DFT results

Calculations on NbMoAl<sub>10</sub> in R-3, no. 148 with PBE+rVV10L yield a density of states within about 0.4 eV of the Fermi level of 0.234 states/eV per atom. Calculations on a germanium dopant on a silicon site (Ge<sub>Si</sub>) (4-fold site) in Si<sub>3</sub>Se<sub>2</sub>O<sub>4</sub> in C2, no. 5 (1 out of 9) with HSEsol yield a calculated widest gap near the Fermi level of 2.703 eV and a calculated gap between filled and empty levels of 2.703 eV. Calculations on a bismuth dopant on a germanium site (Bi<sub>Ge</sub>) (site 1 of 5) in ordered Ge<sub>2.5</sub>Si<sub>0.5</sub>N<sub>4</sub> in Pm, no. 6 (1 out of 10) with PBEsol yield a lattice constant a of 7.998 Å, a lattice constant b of 3.108 Å, a lattice constant c of 8.211 Å, a mean distance from the doped site to its 4 nearest neighbours of 2.133 Å and a change in volume per atom of 4.279 %. With PBEsol, we obtain for HfVO4 in P-421m a net magnetic moment of 0.17 μB/atom. With r2SCAN+D4, we obtain for a sheet of Bi<sub>4</sub>InSbTe<sub>9</sub> in Cm, no. 8 (2L) (remark: doubtful) an ionization energy of 5.24 eV. Calculations on SnSi2Ge3 in P3m1 with r2SCAN yield a volume of 23.7 Å³/atom. With WC, we obtain for MnCo in P-6m2, no. 187 (remark: doubtful: it includes the strain energy of another functional's geometry) a formation energy of -0.02 eV/atom. Calculations on ordered BiSbSe<sub>1.5</sub>Te<sub>1.5</sub> in Pm, no. 6 with r2SCAN+D3(BJ) (remark: doubtful: it includes the strain energy of another functional's geometry) yield a formation energy of -0.26 eV/atom. Calculations on a (001)-oriented surface of MgO (magnesium monoxide) (thickness t = 4.3 Å) with PBE yield a mean distance to the nearest neighbour of 2.124 Å, a distance between the film's outermost nuclei of 2.187 Å and a shortest distance between two atoms of 2.124 Å. Calculations on a Ni<sub>3</sub>Cu(100) slab in I4/mmm, no. 139 (thickness t = 5.3 Å) with PBE yield a work function of 4.86 eV. With LDA, we obtain for a Sr<sub>2</sub>ScVO<sub>6</sub>(100) slab in I4/m, no. 87 (thickness t = 11.1 Å) an ionization energy of 6.11 eV. Experiment gives SnOS (phase not stated) a density of 5.31 g/cm³ (experimental, not X-ray). With PBEsol, we obtain for SnOS in P2<sub>1</sub>3, no. 198 a lattice constant a of 5.728 Å, a density of 5.894 g/cm³, a mean distance to the nearest neighbour of 2.296 Å and a shortest distance between two atoms of 2.115 Å. With r2SCAN, we obtain for the (010) surface of Ni2GeSi in Pmc21 (16.9 Å film) a work function of 4.42 eV. Calculations on Ga<sub>2</sub>NAs in P3m1, no. 156 with PBE yield a lattice constant a of 3.625 Å, a lattice constant c of 6.099 Å, a density of 5.464 g/cm³, a mean distance to the nearest neighbour of 2.116 Å and a mean distance from N to its 4 nearest neighbours of 2.109 Å. Calculations on a neutral silicon antisite on the sulfur site (Si<sub>S</sub>) in HP3-silicon(IV) sulfide (supercell of 24 atoms, under silicon-rich conditions) with PET-MAD-S 1.6 (machine-learned potential) yield a formation energy of 2.69 eV. With HSE06@PBE, we obtain for a neutral Zr-on-Hf antisite in HfZrO4 in Pmn21 (24-atom cell) a calculated widest gap near the Fermi level of 5.661 eV and a calculated gap between filled and empty levels of 5.661 eV.